Calculations on antifluorite Na2Te(111) contacted by hexagonal WN(0001) with r2SCAN+rVV10 with HSE06 band edges (remark: this method failed a lab check: a barrier's change between two metals on one substrate) yield an electron barrier of 0.305 eV and a hole barrier of 2.41 eV.